DFT results

[HSE06] HfNb2N (space group P4/nmm), +1% biaxial strain in the (001) plane: E(ε) − E(0) = 2.486 meV atom⁻¹, mean in-plane stress (negative in compression) = 2.639 GPa
[r²SCAN] MgCdHg2Se4 (space group P3m1, No. 156): lowest ω_opt(Γ) (< 0 if imaginary) = 18.35 cm^-1, average κ_L at 300 K = 1.097 W m-1 K-1, in-plane (⊥ c) lattice thermal conductivity at 300 K = 1.369 W m-1 K-1, κ_L,c(300 K) = 0.553 W m-1 K-1, Tr(κ_L)/3 at 300 K with zero isotopic mass variance = 1.114 W m-1 K-1
[N12] LuTaSe4 (space group C2/c, No. 15): calculated bandgap = 0.00 eV
[r²SCAN] MoCoSi (space group P-62m, No. 189), in the TiCoSi lattice (remark: doubtful): resistivity ρ at 300 K = 130.9 μΩ-cm